HgMn4PaS8 (space group R3m)
functional: r2SCAN
average QTAIM atomic volume of Hg: 24.2 Å^3
average QTAIM atomic volume of Mn: 11.9 Å^3
average QTAIM atomic volume of Pa: 18.6 Å^3
average QTAIM atomic volume of S: 26.2 Å^3